First-principles data

According to r2SCAN+SOC, the (11-20) surface of AgInSn (space group R3m) (5.0 Å film) has a calculated VBM–CBM gap of 0.00 eV.
At the r²SCAN level, Ag1 Al4 Ge2 La1 (space group R-3m) shows an electronic DOS in a window of about ±0.4 eV centered on the Fermi energy of 0.222 states/eV per atom.
At the TM level, neutral C at an interstitial site (C_i) in In5 Pt1 Zr1 (space group P4/mmm) (28-atom cell) shows an electronic DOS in a window of about ±0.4 eV centered on the Fermi energy of 0.415 states/eV per atom.
At the GGA-PBEsol level, Li substituting for Si in Nb3Si2 (space group P4/mbm) (12.5% Li) shows an electronic DOS in a window of about ±0.4 eV centered on the Fermi energy of 0.497 states/eV per atom.
According to GGA-PBEsol, neutral Ar at an interstitial site (Ar_i) in Al5 Ni1 Sc3 (space group P31m) (27-atom cell) has an electronic DOS in a window of about ±0.4 eV centered on the Fermi energy of 0.412 states/eV per atom.
At the HSEsol level, a sheet of Mo1 Re1 S4 (space group Pm) (1 layer) shows a calculated VBM–CBM gap of 0.97 eV.
According to B3LYP, As1 O8 P1 Tl6 (space group P3) (remark: doubtful: it includes the strain energy of another functional's geometry) has a mixing energy relative to Tl3PO4 and Tl3AsO4 in the P63 structure of 0.786 meV per atom.
According to GGA-PBEsol, a (1 0 0) slab of Ag1 Al2 Cu4 (space group I4/mmm) (7.5 Å film) has a work function of 4.19 eV.
According to r2SCAN+rVV10, the neutral Cu vacancy (VCu) (site 2 of 2) in Cu2 In2 S6 Si1 (space group Cc) (44-atom cell, from the pure elements) (remark: doubtful: it includes the strain energy of another functional's geometry) has a defect formation enthalpy ΔHf of 0.88 eV.
According to HSE, Ga2 O8 P1 V1 (space group P-4) has a volume of 17.4 A^3/atom.
According to HISS, the neutral F vacancy (VF) in Cu1 F6 Mg1 Na1 (space group P312) (27-atom cell) (remark: doubtful) has a calculated largest eigenvalue gap in the neighborhood of the Fermi level of 3.329 eV.
According to r2SCAN0, a neutral Cu-on-Lu antisite in LuCuO2 (space group P63/mmc) (32-atom cell) has a calculated largest eigenvalue gap in the neighborhood of the Fermi level of 2.494 eV, a calculated energy separation between the highest filled and lowest empty states of 1.712 eV, a net spin magnetization integrated over the cell of 2 μ_B and a maximum site-projected spin moment of 1.009 μ_B.
According to GGA-PBEsol, a (11-20) slab of Co1 Mn3 Si2 V2 (space group R3m) (7.9 Å film) (remark: doubtful) has a surface energy γ of 2.98 J m⁻².
According to DFT-LDA, a (11-20) slab of Al1 As2 In3 Sb2 (space group P3m1) (6.6 Å film) has a calculated lowest direct band-gap energy E_dir of 0.750 eV.
At the BEEF-vdW level, Ag substituting for Zn in Sc4Ir2PdZn (space group R-3m) (1 in 4) shows an electronic DOS in a window of about ±0.4 eV centered on the Fermi energy of 0.596 states/eV per atom.
At the GGA-PBEsol level, Cr1 Ta8 (space group I4/mmm) shows a volume of 17.0 A^3/atom.